{"formula": "Zr2SnSiO8", "sg": "I-4m2, #119", "xc": "revTPSS", "remark": "doubtful: it includes the strain energy of another functional's geometry", "formation energy from the elements [eV per atom]": -2.7}
{"formula": "Sb3AlAs2P2", "sg": "Pmm2, #25", "case": "1:1 superlattice", "xc": "TPSS", "remark": "doubtful: it includes the strain energy of another functional's geometry", "formation energy from the elements [eV per atom]": 0.0}